Calculations on Co3FePt in P2_1/m (+0.75% biaxial strain in the (001) plane) with HSE06 yield an average DOS within approximately ±0.2 eV of the Fermi level of 0.286 states/eV per atom, a degree of spin polarisation around EF of -36.96 % and a maximum local spin moment of 3.402 μB.
Calculations on NOZr4 in I4_1md with r2SCAN yield a lattice parameter a of 7.650 Å, a cell length c of 6.592 Å, a mass density of 6.800 g/cm³, an average nearest-neighbor distance of 2.241 Å, a shortest center-to-vertex distance in the N coordination polyhedron of 2.238 Å and a maximum distance from N to its first-shell neighbors of 2.275 Å.
Calculations on Cd3Se2Sn2Te3 in R-3m (on the lattice of Sn2Ge3Se2Te3) with r2SCAN yield an average DOS within approximately ±0.2 eV of the Fermi level of 0.164 states/eV per atom.
With rVV10, we obtain for C6H9N3S2 in P2_1 (+3% biaxial strain in the (001) plane, other dimensions held) a strain energy per atom of 0.948 meV per atom and a mean in-plane stress (negative in compression) of 0.454 GPa.
Calculations on SnGeSe4 in C2/m with r²SCAN+rVV10 yield a 50th-percentile optical transition energy of 4.371 eV.
Calculations on AgAlMoPt in F-43m with LAK yield an average DOS within approximately ±0.2 eV of the Fermi level of 0.577 states/eV per atom, a mean Fermi speed of 2.635 10⁵ m/s, a degree of spin polarisation around EF of 81.35 % and a maximum local spin moment of 1.594 μB.
With mBEEF, we obtain for B2CSe in I-42d an average volume per atom of 9.7 Å³/atom.
Calculations on BaHfO8Sb2 in C2/m (+0.75% biaxial strain in the (001) plane) with MACE-MPA-0+D3(BJ) (machine-learned potential) yield an average volume per atom of 17.4 Å³/atom.